InCl3 adsorbed on hydroxylated anatase TiO2(001), with 4.7 terminal OH per nm², coverage 0.78 per nm², intact by rev-vdW-DF2//r²SCAN+rVV10 (remark: not checked against measurements; the real surface's reconstruction is left out; counts from the monomer, though the vapour can be largely dimers) => ΔE_ads (negative means binding) -1.49 eV
Mo2N(001) slab (β phase, Mo/N termination) with HCl adsorbed by r²SCAN+rVV10//rev-vdW-DF2 (remark: the same calculation in rev-vdW-DF2 missed its lab check; some starts fell apart, so it may be short-lived) => binding energy to the surface (negative if bound) -0.52 eV
SiH3(NiPr2) adsorbed on bare Si(100), with buckled dimers (p(2×2)), coverage 0.85 per nm², intact by r²SCAN+rVV10 (remark: this method missed its lab check; at best metastable, as a reacted form is lower in r2SCAN+rVV10) => ΔE_ads (negative means binding) -1.16 eV
XeF2/Ge(100)-(2×1)-H (one H bonded to each dimer atom), intact molecule, surface coverage 0.78 nm^-2 by ωB97M-V//r²SCAN+rVV10 (remark: not checked against measurements; at best metastable, as a reacted form is lower in r2SCAN+rVV10) => ΔE_ads (negative means binding) -0.32 eV